Within rev-vdW-DF2, a Nb substitutional on Hf in AlB2-type B2Hf (1 out of 8) (remark: doubtful: it includes the strain energy of another functional's geometry) is found to have a substitutional energy of 1.0 eV. An Ir substitutional on Cd in ilmenite CdO3Sn (1 out of 8) was studied in r²SCAN+rVV10, where its substitutional energy equals 4.1 eV. Within r2SCAN, Te substituting for S in Al2SSe2 in I41md (1 in 6) is found to have a substitutional energy of 1.0 eV. A Si substitutional on Ge (8-fold site) in Ge2Hf in C2/c (1 out of 20) was studied in r²SCAN+D3(BJ)-ATM (remark: doubtful: it includes the strain energy of another functional's geometry), where its substitutional energy equals -0.1 eV. Within PBEsol, a Hg substitutional on In in Gd3InO6 in Cmc21 (1 out of 4) is found to have a substitutional energy of 3.6 eV. A Ti substitutional on Ru in orthorhombic B2Ru (1 out of 8) was studied in PET-OMAD-S (machine-learned potential), where its substitutional energy equals -0.5 eV. Within r2SCAN, a Cd substitutional on Ga (5-fold site) in CaGa6Ni in P4/mmm (1 out of 24) is found to have a substitutional energy of 0.7 eV. A Li substitutional on Mg in AgGaMgPt in F-43m (1 out of 8) was studied in HSE06, where its substitutional energy equals 0.0 eV.